First-principles data

EuGa2(SeO3)4 in P2/m, monoclinic
functional: r2SCAN shifted to the HSE06 gap
calculated absorption edge offset above Eg: 0.06 eV
direct absorption onset at α = 10 μm⁻¹: 2.86 eV
α_direct at λ = 589 nm: 0.00 per μm
photovoltaic efficiency limit of a 0.5 μm film from direct optical transitions: 15.1 %

Rh2CuBi in Fm-3m
functional: DFT-r2SCAN
magnetization: 0.031 T
spin polarization at EF: 27 %